## carbon (C) [Fd3̄m], defect pair of a substitutional tin atom and a substitutional beryllium atom, charge -1, spin 1/2, about C3v symmetry, nucleus: Be with 6 C at 1.62 to 2.06 Å and 1 Sn at 1.96 Å, part of the defect and with the most spin
DD-PBE0 on HSE06 geometries results
isotropic part of the beryllium-9 hyperfine coupling tensor: -38.3 MHz
⁹Be anisotropic hyperfine parameter b (A∥ = a + 2b): -4.21 MHz
quadrupole interaction constant eQV_zz/h for ⁹Be: 1.67 MHz
Voronoi atomic spin population ρ: 0.217 electrons

## gallium mononitride (GaN), defect pair of beryllium at the gallium position and aluminum at the gallium position, charge 0, spin 1/2, about Cs symmetry, nucleus: Be with 3 N at 1.71 Å, part of the defect, 2.68 Å from the atom with the most spin
DD-PBE0 on HSE06 geometries results
isotropic part of the beryllium-9 hyperfine coupling tensor: 0.95 MHz
⁹Be anisotropic hyperfine parameter b (A∥ = a + 2b): -0.51 MHz
quadrupole interaction constant eQV_zz/h for ⁹Be: 2.08 MHz
Voronoi atomic spin population ρ: 0.005 electrons